formula; symmetry; system; functional; result
CsRb3Se2; P-4m2, no. 115; -; N12; calculated energy gap 1.74 eV
SnPbGe2Si2; P-1, no. 2; -; MACE-MPA-0 (machine-learned potential); "transverse sound velocity v_t of the polycrystalline aggregate 1.886 km s⁻¹; Debye temperature derived from elastic moduli 211.2 K"
Ba2Bi2O2TeS2; C2/m, no. 12; -; DFT (PBEsol); conduction-band effective mass 0.34 m_e
LaCu2Ga3; P6/mmm, no. 191; (10-10) in-plane biaxial strain of -0.8%; DFT (r2SCAN); min. optical phonon freq. at Γ (imag. as negative) 88.47 1/cm
CaMg7O8; P3m1, no. 156; -; vdW-DF3-opt2; harmonic average of the effective mass of holes over crystal directions 1.259 m_e
Hg4SSe2Te; R3m, no. 160; -; DFT (r2SCAN); volume 30.1 Å³/atom
NaTlBa2Br6; R3, no. 146; -; DFT (PBEsol); conduction-band effective mass 1.13 m_e
sulphur (S); P3221, no. 154; +0.75% uniaxial strain parallel to [0001]; r2SCAN+D3(BJ); "total energy per atom referenced to zero strain 0.571 meV per atom; uniaxial normal stress (compression negative) 1.054 GPa"